formula, case, theory, remark, result
"Cl-covered Si0.5Ge0.5(100) surface (2×1, 1 Cl on each dimer atom)", "etch step (*Si)SiCl3 + *Ge-Cl → *Si-*Ge + SiCl4(g), where the two that stay were already bonded before the step (SiCl4 leaving, with a neighbour's Cl; once the site has reacted with 2 HCl), cleaving the 2.38 Å bond of the Si initially bound to Cl (2.04, 2.04, 2.04 Å) and a second Si (2.38 Å), 1.22 nm² slab cell", HSE06-D3(BJ)//r2SCAN+rVV10, "includes the strain of a crowded layer; its k-points omit Γ, so the gap may be too wide; one random arrangement of the alloy", "calculated gap between the highest occupied and lowest unoccupied levels of the thin slab before reaction, including surface states 2.07 eV; slab valence band maximum (VBM) including surface states, relative to vacuum, before reaction -6.55 eV; vacuum-referenced lowest unoccupied eigenvalue of the slab prior to the step -4.48 eV; calculated band gap of the thin slab at the transition state, including surface states 1.72 eV"
α-SiO2 (cristobalite) (101) with 4.9 surface Si-H per nm², "etch step (*O)3SiH + H2O(g) → (*O)2SiH(OH) + *OH (H2O breaking the Si-O back bond), cell area 1.63 nm²", HSE06-D3(BJ)//r2SCAN+rVV10, -, "calculated gap between the highest occupied and lowest unoccupied levels of the thin slab before reaction, including surface states 8.43 eV; slab valence band maximum (VBM) including surface states, relative to vacuum, before reaction -8.94 eV; vacuum-referenced lowest unoccupied eigenvalue of the slab prior to the step -0.51 eV; calculated band gap of the thin slab at the transition state, including surface states 7.24 eV; calculated energy gap E_g of the thin slab with its surface states after reaction, before product desorption 7.57 eV"
Cl-terminated Si(100)-(2×1) (one Cl per dimer atom), "etch step ClF(g) → Cl (on the site's neighbour Si and a further Si) + F (on the site's own Si), with the surface's Si-Si parted, and Si-Cl formed (the first reaction of ClF near the Si-Si dimer bond of (*Si)2(*SiCl)SiCl), cell area 1.18 nm²", HSE06-D3(BJ)//r2SCAN+rVV10, "a ligand bridges two atoms, which the equation doesn't show; its k-points omit Γ, so the gap may be too wide", "calculated energy gap E_g of the thin slab with its surface states after reaction, before product desorption 1.95 eV"
bare α-Al2O3(1-102), "etch step *OH + *OH → *O + H2O(g) (H2O forming from OH and a neighbouring OH; once the site has reacted with 2 HF), 1.22 nm² cell", HSE06-D3(BJ)//r2SCAN+rVV10, -, "calculated band gap of the thin slab at the transition state, including surface states 5.69 eV; calculated band gap E_g of the thin slab after reaction (surface states included, any gas-phase product removed) 5.12 eV; slab HOMO energy vs. vacuum after reaction, with any gas-phase product removed -8.45 eV; bottom of the slab's unoccupied states relative to vacuum at the end of the step, with any evolved gas removed -3.32 eV"
amorphous Si3N4 surface terminated with 4.3 NH2 and 4.3 NH per nm², "etch step (*N)2(*NH)Si(NH2) + HCl(g) → (*N)(*NH)SiCl(NH2) + *NH (HCl breaking the Si-N back bond (to *N)), Si center with Si-N distances of 1.71, 1.71, 1.81 and 1.85 Å before reaction, 1.85 Å bond cleaved, 1.16 nm² simulation cell", r2SCAN+rVV10, "one patch of a glass that a learned potential made; one site of one small amorphous model; the surface is metastable, as it has a lower form", "calculated gap between the highest occupied and lowest unoccupied levels of the thin slab before reaction, including surface states 3.74 eV"
amorphous HfO2 with 6.7 × 10¹⁴ OH groups/cm², "reaction O-ZrCl3* + H2O → O-ZrCl2(OH)* + HCl (co-reactant's ligand exchange; following O-H* + ZrCl4 → O-ZrCl3* + HCl; the grafted Zr is bonded to one O and one OH of the surface), cell area 1.19 nm²", HSE06-D3(BJ)//r2SCAN+rVV10, one patch of a glass that a learned potential made, "calculated gap between the highest occupied and lowest unoccupied levels of the unreacted thin slab (surface states included) 5.03 eV; highest occupied orbital energy E_HOMO of the unreacted slab (vacuum level at zero) -7.66 eV; lowest unoccupied eigenvalue of the slab prior to the step (E_vac = 0) -2.63 eV; calculated band gap of the thin slab after the reaction step (surface states included, any gas-phase product removed) 5.35 eV; slab HOMO energy vs. vacuum after reaction (any gas-phase product removed) -6.83 eV; position of the reacted slab's lowest empty electronic state relative to E_vac after release of any product gas -1.49 eV"
(111)-oriented germanium in which every top surface atom carries one H atom, "etch step (*Ge)SiH(OH)2 + H2O(g) → *GeH + SiH(OH)3(g) (H2O breaking the last Si-Ge back bond), cell area 1.25 nm²", HSE06-D3(BJ)//r2SCAN+rVV10, "its k-points omit Γ, so the gap may be too wide", "calculated gap between the highest occupied and lowest unoccupied levels of the thin slab before reaction, including surface states 1.82 eV; slab valence band maximum (VBM) including surface states, relative to vacuum, before reaction -5.21 eV; vacuum-referenced lowest unoccupied eigenvalue of the slab prior to the step -3.40 eV; calculated band gap of the thin slab at the transition state, including surface states 1.79 eV; calculated band gap E_g of the thin slab after reaction (surface states included, any gas-phase product removed) 1.82 eV; slab HOMO energy vs. vacuum after reaction, with any gas-phase product removed -4.87 eV"
"(10-10)-oriented AlN surface, otherwise free of adsorbates", "reaction In(CH3)2* → InCH3* + CH3* (decomposition of an adsorbed fragment; the group's CH3 moves to a surface Al atom that is three or more bonds from its site, and its In atom bonds to a surface N atom that is two bonds from its site) at two bonded surface atoms (Al-H and N-In(CH3)2), cell area 1.23 nm²", HSE06-D3(BJ)//r2SCAN+rVV10, "its k-points omit Γ, so the gap may be too wide", calculated gap between the highest occupied and lowest unoccupied levels of the unreacted thin slab (surface states included) 4.10 eV; highest occupied orbital energy E_HOMO of the unreacted slab (vacuum level at zero) -6.29 eV; lowest unoccupied eigenvalue of the slab prior to the step (E_vac = 0) -2.19 eV; calculated band gap E_g of the thin slab with its surface states in the product-adsorbed configuration 3.33 eV
bare GaN(10-10), "reaction SiH3(NiPr2) → SiH3* + NiPr2* (dissociative adsorption), cell area 0.99 nm²", HSE06-D3(BJ)//r2SCAN+rVV10, -, calculated gap between the highest occupied and lowest unoccupied levels of the unreacted thin slab (surface states included) 2.82 eV; highest occupied orbital energy E_HOMO of the unreacted slab (vacuum level at zero) -6.30 eV; lowest unoccupied eigenvalue of the slab prior to the step (E_vac = 0) -3.49 eV